Simulation summary

| Formula | Space group | Case | Theory | Result |
|---|---|---|---|---|
| wurtzite-derived zinc silicon nitride(010) slab | - | N termination above ZnSi | DFT (r2SCAN) | surface energy 2.31 J/m2 |
| Sc$_{4}$BS$_{3}$(201) slab | Cmmm | Sc termination above Sc$_{2}$BS$_{3}$ | DFT (r2SCAN) | surface energy 0.83 J/m2 |
| rock-salt LaN | Fm-3m | (311) surface, ending in half a plane of La over N, from the bulk band edges | DFT (r2SCAN) | electron affinity 1.83 eV |
| Tm3PbC | Pm-3m | neutral C vacancy, C-rich | DFT (r2SCAN) | formation energy 2.62 eV |
| Ni$_{5}$O$_{4}$(AsO$_{4}$)$_{2}$ | C2/m | - | DFT (r2SCAN) | nearest neighbours (As–O) 1.69 Å; nearest neighbours (Ni–O) 1.84 Å |
| LaYZn2As2O2 | P4mm | Al on Zn's site, in the growth that favours it most | r2SCAN with HSE06 band edges | formation energy with Fermi level at valence band top (charge +1) 0.91 eV; formation energy with Fermi level at valence band top (charge 0) 2.48 eV; formation energy with Fermi level at valence band top (charge -1) 4.47 eV |
| BaNb$_{2}$V$_{2}$O$_{11}$(01$\bar{1}$2) slab | R$\bar{3}$m | a half-occupied layer of O termination above O, from the bulk band edges | DFT (r2SCAN) | electron affinity 6.47 eV |
| ordered Mg$_{0.5}$Hg$_{0.5}$SiP$_{2}$ | I$\bar{4}$ | As$_{\mathrm{Si}}$, 2d position, fractional coordinates 0, 0.5, 0.75, optimal growth conditions for forming this defect | r2SCAN with HSE06 band edges | formation energy with Fermi level at valence band top (charge +1) 0.18 eV; formation energy with Fermi level at valence band top (charge 0) 1.78 eV; formation energy with Fermi level at valence band top (charge -1) 3.64 eV |